Formula, Symmetry, Theory, Remark, Mean electron mass [m_e]
IrNaSe2, "P-3m1, no. 164", PBEsol, -, 0.28
RbPCl6, "C2/m, no. 12", vdW-DF2, doubtful: it relaxed to a cell whose proportions differ from the given one's by over 8%, 0.69
RbVOBr4, C2, HSE06, doubtful, 3.26
Zn5CdS4Se2, "P3m1, no. 156", r²SCAN, -, 0.17
HfGeO4, I41/amd, r²SCAN, -, 0.47
LiH3S2, "C2/m, no. 12", PBEsol+D3, doubtful, 0.85
CdLiCsTe2, "I-4m2, no. 119", PBEsol+D3(BJ), -, 0.16
ordered NaLaS0.5Se1.5, "P3m1, no. 156", OFR2, -, 0.65
In2ScN3, "P-3m1, no. 164", MS2, -, 0.15
GaInCaTe4, "I-4, no. 82", PBEsol, -, 0.22
AlIrHfCa, "F-43m, no. 216", PBEsol, -, 0.85
YSbO2F2, "P-4m2, no. 115", TM, -, 0.44